First-principles data

Q: What does PBEsol give for WSi2 in I4/mmm (C11b structure, in shear on (110) along [1-11], other stresses relaxed) (remark: not checked against measurements)?
A: The critical engineering shear strain at the stress peak is 24.5 %.

Task: estimate the r²SCAN result for Ta in Im-3m ((112)[11-1] shear loading, all other σ_ij = 0) (remark: not checked against measurements; the functionals may not fail in the same way).
Answer: critical engineering shear strain at the stress peak 9.6 %

Task: estimate the r²SCAN result for BaO3Ti in P4mm (tetragonal perovskite structure, in shear on (010) along [100], other stresses relaxed) (remark: not checked against measurements; in r2SCAN the structure is unstable, or nearly so, even before it's strained; earlier instabilities weren't tested; the crystal gives way abruptly).
Answer: critical engineering shear strain at the stress peak 22.8 %

Q: What does r²SCAN give for O3SrTi in Pm-3m (cubic perovskite, (110)[1-10] shear, remaining stress components relaxed) (remark: not checked against measurements; in r2SCAN the structure is unstable, or nearly so, even before it's strained; earlier instabilities weren't tested)?
A: The critical engineering shear strain at the stress peak is 31.5 %.

Q: What does RPBE give for ZnO in P63mc (wurtzite structure, in shear on (11-22) along [11-2-3], other stresses relaxed) (remark: not checked against measurements)?
A: The critical engineering shear strain at the stress peak is 17.5 %.

Q: What does r²SCAN give for LiO3Ta in R3c (LiNbO3-type crystal, [0-111] shear loading on (01-12), cell otherwise free to relax) (remark: not checked against measurements)?
A: The critical engineering shear strain at the stress peak is 17.5 %.

Q: What does r²SCAN give for GaN in P63mc (wurtzite structure, in shear on (11-22) along [11-2-3], other stresses relaxed) (remark: not checked against measurements)?
A: The critical engineering shear strain at the stress peak is 23.2 %.

Task: estimate the PBEsol result for AlNi in Pm-3m ((123)[-1-11] shear loading, all other σ_ij = 0) (remark: not checked against measurements).
Answer: critical engineering shear strain at the stress peak 38.5 %

Q: What does PBEsol give for CW in P-6m2 (WC-type crystal, [-12-10] shear loading on (10-10), cell otherwise free to relax) (remark: not checked against measurements)?
A: The critical engineering shear strain at the stress peak is 28 %.

Q: What does r²SCAN give for Cu in Fm-3m ((110)[1-10] shear loading, all other σ_ij = 0) (remark: not checked against measurements)?
A: The critical engineering shear strain at the stress peak is 14 %.

Task: estimate the RPBE result for MoSi2 in I4/mmm (C11b phase, pure shear stress on the (001) plane in the [110] direction) (remark: not checked against measurements).
Answer: critical engineering shear strain at the stress peak 24.5 %

Q: What does RPBE give for Ir in Fm-3m ((110)[1-10] shear loading, all other σ_ij = 0) (remark: not checked against measurements; in r2SCAN an instability sets in before the peak)?
A: The critical engineering shear strain at the stress peak is 24.5 %.

Q: What does RPBE give for Al in Fm-3m (in shear on (001) along [110], other stresses relaxed) (remark: not checked against measurements; in r2SCAN an instability sets in before the peak)?
A: The critical engineering shear strain at the stress peak is 21 %.

Task: estimate the RPBE result for AlN in P63mc (wurtzite, (11-20)[0001] shear, all other stress components relaxed) (remark: not checked against measurements; in r2SCAN an instability sets in before the peak).
Answer: critical engineering shear strain at the stress peak 29.2 %

Q: What does PBEsol give for CSi in P63mc (4H, relaxed (pure) shear in the (11-20)[0001] system) (remark: not checked against measurements; in r2SCAN an instability sets in before the peak; the crystal gives way abruptly)?
A: The critical engineering shear strain at the stress peak is 35 %.

Task: estimate the r²SCAN result for Rh in Fm-3m ((111)[11-2] shear loading, all other σ_ij = 0) (remark: not checked against measurements).
Answer: critical engineering shear strain at the stress peak 14 %

Q: What does RPBE give for O2Si in P3121 (trigonal α-quartz lattice, (10-11)[-12-10] shear loading, other strains unconstrained) (remark: not checked against measurements; the functionals may not fail in the same way; the indices depend on the axes' setting, which may be turned 180° about c from the usual one; the crystal gives way abruptly)?
A: The critical engineering shear strain at the stress peak is 6.1 %.

Q: What does RPBE give for Nb in Im-3m ((112)[-1-11] shear loading, all other σ_ij = 0) (remark: not checked against measurements)?
A: The critical engineering shear strain at the stress peak is 21 %.

Q: What does RPBE give for Ge in Fd-3m ((001)[100] shear loading, all other σ_ij = 0) (remark: not checked against measurements)?
A: The critical engineering shear strain at the stress peak is 22.2 %.

Task: estimate the PBEsol result for Mo in Im-3m ((001)[100] shear loading, all other σ_ij = 0) (remark: not checked against measurements).
Answer: critical engineering shear strain at the stress peak 24.5 %

Task: estimate the r²SCAN result for InP in F-43m ((110)[001] shear loading, all other σ_ij = 0) (remark: not checked against measurements).
Answer: critical engineering shear strain at the stress peak 27.1 %

Task: estimate the r²SCAN result for NiSi in Pnma (MnP-type structure, axes b < a < c, in shear on (001) along [010], other stresses relaxed) (remark: not checked against measurements; not well converged with the k-mesh, so an early peak may not be real).
Answer: critical engineering shear strain at the stress peak 9.9 %